Simulation summary

the gallium aluminum sulfide GaAlS2 (P3m1) (temperature: 300, bands: hse06, carriers: holes, doping: 19) was studied in phonons at Γ and the response to a field (r2SCAN+rVV10), where its static permittivity, as AMSET was given it equals 7.6 and its polar phonon's effective energy equals 49 meV. Within phonons at Γ and the response to a field (r2SCAN), potassium plumbite (K2PbO2) (P-1) is found to have a static permittivity, as AMSET was given it of 7.6 and a polar phonon's effective energy of 33 meV. Li2MgH4 (Cmmm) (temperature: 600, bands: hse06, carriers: holes, doping: 21) was studied in phonons at Γ and the response to a field (r2SCAN), where its static permittivity, as AMSET was given it equals 10.1 and its polar phonon's effective energy equals 110 meV. the lithium thorium antimonide Li2ThSb2 (P-3m1) (temperature: 600, carriers: holes, doping: 19) was studied in phonons at Γ and the response to a field (r2SCAN+rVV10), where its static permittivity, as AMSET was given it equals 21.2 and its polar phonon's effective energy equals 22 meV. Within phonons at Γ and the response to a field (r2SCAN+rVV10), Ge2TeSe (R3m) (temperature: 600, bands: hse06, carriers: holes, doping: 19) is found to have a static permittivity, as AMSET was given it of 73.3 and a polar phonon's effective energy of 21 meV. Within phonons at Γ and the response to a field (r2SCAN+rVV10), Ca3N2H4 (R-3m) (temperature: 300, carriers: electrons, doping: 19) is found to have a static permittivity, as AMSET was given it of 15.1 and a polar phonon's effective energy of 67 meV. InSCl (P21/m) (temperature: 300, bands: hse06, carriers: electrons, doping: 19) was studied in phonons at Γ and the response to a field (r2SCAN+rVV10), where its static permittivity, as AMSET was given it equals 12.0 and its polar phonon's effective energy equals 26 meV. the lithium magnesium oxide Li6MgO4 (R-3m) (temperature: 300, bands: hse06, carriers: holes, doping: 19) was studied in phonons at Γ and the response to a field (r2SCAN), where its static permittivity, as AMSET was given it equals 8.0 and its polar phonon's effective energy equals 83 meV. Rb2CaBiI (P4/nmm) (temperature: 300, bands: hse06, carriers: electrons, doping: 19) was studied in phonons at Γ and the response to a field (r2SCAN), where its static permittivity, as AMSET was given it equals 8.5 and its polar phonon's effective energy equals 10 meV. Be2CuBS4 (Pmn21) (temperature: 300, bands: hse06, carriers: holes, doping: 19) was studied in phonons at Γ and the response to a field (r2SCAN), where its static permittivity, as AMSET was given it equals 7.8 and its polar phonon's effective energy equals 74 meV. SnGeP4 (Pnma) (temperature: 300, bands: hse06, carriers: holes, doping: 19) was studied in phonons at Γ and the response to a field (r2SCAN+rVV10), where its static permittivity, as AMSET was given it equals 10.5 and its polar phonon's effective energy equals 33 meV. Bi2GeTe4 (R-3m) (temperature: 600, bands: hse06, carriers: holes, doping: 19) was studied in phonons at Γ and the response to a field (r2SCAN+rVV10), where its static permittivity, as AMSET was given it equals 420.5 and its polar phonon's effective energy equals 16 meV. wolframite InTaO4 (P2/c) (temperature: 300, bands: hse06, carriers: holes, doping: 19) was studied in phonons at Γ and the response to a field (r2SCAN), where its static permittivity, as AMSET was given it equals 17.0 and its polar phonon's effective energy equals 68 meV. Within phonons at Γ and the response to a field (r2SCAN+rVV10), LiScTe2 (R-3m) (temperature: 600, bands: hse06, carriers: electrons, doping: 19) is found to have a static permittivity, as AMSET was given it of 21.4 and a polar phonon's effective energy of 34 meV. Within phonons at Γ and the response to a field (r2SCAN), GaCuSeS (I212121) is found to have a static permittivity, as AMSET was given it of 10.8 and a polar phonon's effective energy of 34 meV. NaLiCo2S4 (P-3m1) (temperature: 300, bands: hse06, carriers: holes, doping: 19) was studied in phonons at Γ and the response to a field (r2SCAN), where its static permittivity, as AMSET was given it equals 13.4 and its polar phonon's effective energy equals 37 meV. Cs2AuBi (Cmcm) (temperature: 600, carriers: electrons, doping: 19) was studied in phonons at Γ and the response to a field (r2SCAN+rVV10), where its static permittivity, as AMSET was given it equals 11.5 and its polar phonon's effective energy equals 8 meV. Within phonons at Γ and the response to a field (PBEsol), HoSI (Pmmn) is found to have a static permittivity, as AMSET was given it of 9.6 and a polar phonon's effective energy of 25 meV. MoSeS (R3m) (temperature: 300, bands: hse06, carriers: holes, doping: 19) was studied in phonons at Γ and the response to a field (r2SCAN+rVV10), where its static permittivity, as AMSET was given it equals 12.8 and its polar phonon's effective energy equals 35 meV. the zinc beryllium sulfide ZnBe4S5 (I-4) (temperature: 300, bands: hse06, carriers: holes, doping: 19) was studied in phonons at Γ and the response to a field (r2SCAN), where its static permittivity, as AMSET was given it equals 7.5 and its polar phonon's effective energy equals 62 meV. the potassium niobium sulfide KNbS2 (P63/mmc) (temperature: 300, bands: hse06, carriers: holes, doping: 19) was studied in phonons at Γ and the response to a field (r2SCAN), where its static permittivity, as AMSET was given it equals 11.7 and its polar phonon's effective energy equals 26 meV. Within phonons at Γ and the response to a field (r2SCAN), the cesium copper oxide CsCu3O2 (P-3m1) (temperature: 300, bands: hse06, carriers: holes, doping: 19) is found to have a static permittivity, as AMSET was given it of 8.0 and a polar phonon's effective energy of 10 meV. the magnesium zinc oxide MgZnO2 (Pmc21) (temperature: 300, bands: hse06, carriers: holes, doping: 19) was studied in phonons at Γ and the response to a field (r2SCAN), where its static permittivity, as AMSET was given it equals 7.0 and its polar phonon's effective energy equals 75 meV. the gallium aluminum oxide Ga2Al4O9 (P-3c1) (temperature: 300, bands: hse06, carriers: holes, doping: 19) was studied in phonons at Γ and the response to a field (r2SCAN), where its static permittivity, as AMSET was given it equals 11.3 and its polar phonon's effective energy equals 90 meV. Within phonons at Γ and the response to a field (r2SCAN+rVV10), the sodium scandium telluride NaScTe2 (R-3m) (temperature: 600, bands: hse06, carriers: electrons, doping: 19) is found to have a static permittivity, as AMSET was given it of 16.2 and a polar phonon's effective energy of 28 meV. Within phonons at Γ and the response to a field (r2SCAN), the lithium rhodium sulfide LiRhS2 (R-3m) (temperature: 300, bands: hse06, carriers: holes, doping: 19) is found to have a static permittivity, as AMSET was given it of 28.9 and a polar phonon's effective energy of 35 meV. Within phonons at Γ and the response to a field (r2SCAN+rVV10), the sodium thorium antimonide Na2ThSb2 (P-3m1) (temperature: 600, carriers: holes, doping: 19) is found to have a static permittivity, as AMSET was given it of 20.2 and a polar phonon's effective energy of 20 meV. Within phonons at Γ and the response to a field (r2SCAN+D3), Ca3TeBr4 (P-3m1) (temperature: 300, carriers: holes, doping: 19) is found to have a static permittivity, as AMSET was given it of 6.3 and a polar phonon's effective energy of 30 meV. LaRuH5 (Immm) was studied in phonons at Γ and the response to a field (r2SCAN), where its static permittivity, as AMSET was given it equals 29.6 and its polar phonon's effective energy equals 33 meV. the potassium yttrium copper sulfide KY2CuS4 (Cmcm) (temperature: 300, bands: hse06, carriers: holes, doping: 19) was studied in phonons at Γ and the response to a field (r2SCAN), where its static permittivity, as AMSET was given it equals 13.6 and its polar phonon's effective energy equals 34 meV. silver monoiodide (AgI) (Fm-3m) (temperature: 300, carriers: holes, doping: 19) was studied in phonons at Γ and the response to a field (r2SCAN+rVV10), where its static permittivity, as AMSET was given it equals 15.2 and its polar phonon's effective energy equals 13 meV. Within phonons at Γ and the response to a field (r2SCAN), Zn5TeSe4 (I-4m2) (temperature: 300, bands: hse06, carriers: holes, doping: 19) is found to have a static permittivity, as AMSET was given it of 9.8 and a polar phonon's effective energy of 30 meV.